crystal  symmetry  system  functional  adsorption energy of intact CO2 (RPBE) [eV]
AsGaY2  Cmcm  (010) facet  RPBE  -1.66
MnP-type WP  Pnma  (101) surface  RPBE  -0.44
AsTa  I41md  (001) facet  RPBE  -2.12
BaCuSe3Y  Cmcm  (130) facet  RPBE  -0.16